Calculations on orthorhombic Cu6BiSbSe8 [Amm2, no. 38] (+1.2% biaxial strain in the (001) plane) with r²SCAN yield a distance from Sb to its farthest first-shell neighbor of 2.697 angstrom and a perpendicular strain ε⊥ along the (001) normal of -1.799 %.

With HSE, we obtain for orthorhombic Ga4AlAs3Sb2 [Imm2, no. 44] (-0.75% biaxial strain in the (100) plane) a distance from Sb to its farthest first-shell neighbor of 2.609 angstrom and a perpendicular strain ε⊥ along the (100) normal of 0.412 %.